DFT results

Calculations on Sn$_{8}$Ti$_{13}$N$_{7}$ (R3m) with r²SCAN yield a crystallographic density D$_{x}$ of 6.60 g cm⁻³, an energy above the lowest-energy combination of other phases of 37 meV per atom, a crystal binding energy relative to isolated atoms of 5.41 eV atom⁻¹ and a density of states at the Fermi level of 0.73 per eV per atom. Calculations on Sn$_{3}$K$_{2}$O$_{7}$ (Pnma) with r²SCAN yield a crystallographic density D$_{x}$ of 5.37 g cm⁻³, an energy above the lowest-energy combination of other phases of -61 meV per atom and a crystal binding energy relative to isolated atoms of 4.50 eV atom⁻¹. With r²SCAN, we obtain for BePd$_{44}$Fe$_{14}$B (Pm) a crystallographic density D$_{x}$ of 10.61 g cm⁻³, an energy above the lowest-energy combination of other phases of 46 meV per atom, a crystal binding energy relative to isolated atoms of 4.40 eV atom⁻¹ and a density of states at the Fermi level of 0.42 per eV per atom. Calculations on the (010) surface plane of Fe$_{5}$O$_{7}$ (Cm) with r²SCAN+U (remark: with the H2O split) yield a H$_{2}$O adsorption energy (ΔE$_{ads}$) at a cationic metal or metalloid center of -1.82 eV. With r²SCAN, we obtain for IrRuBaB$_{2}$ (I$\bar{4}$m2) a K$_{0}$ of 96 GPa. Calculations on silicon nitride (R$\bar{3}$) with r²SCAN yield a formation energy from the elements of -1.1 eV atom⁻¹. Measurements on Si3N4 (β, P63) find a formation enthalpy of -827.8 kJ/mol. With r²SCAN, we obtain for the (110) surface plane of iron antimonate (I4$_{1}$md) a surface energy per unit area of 1.3 J/m2. Calculations on Bi$_{2}$Cu$_{2}$Nb$_{3}$ (P4/mmm) with r²SCAN yield a volume per atom of 21 Å^3/atom. With r²SCAN, we obtain for NiGeSe (Pca21) a crystallographic density D$_{x}$ of 7.16 g cm⁻³, an energy above the lowest-energy combination of other phases of 22 meV per atom, a crystal binding energy relative to isolated atoms of 3.99 eV atom⁻¹ and a density of states at the Fermi level of 0.05 per eV per atom. Calculations on Ba$_{12}$TiO$_{20}$ (P$\bar{4}$) with r²SCAN yield a crystallographic density D$_{x}$ of 5.21 g cm⁻³, an energy above the lowest-energy combination of other phases of 154 meV per atom and a crystal binding energy relative to isolated atoms of 4.96 eV atom⁻¹. With r²SCAN+rVV10, we obtain for Al$_{7}$Ga$_{2}$As$_{9}$ (P31m) a crystallographic density D$_{x}$ of 4.08 g cm⁻³, an energy above the lowest-energy combination of other phases of 2 meV per atom and a crystal binding energy relative to isolated atoms of 3.89 eV atom⁻¹. With r²SCAN, we obtain for WIr8Pb (I4/mmm) a formation energy from the elements of -0.1 eV atom⁻¹.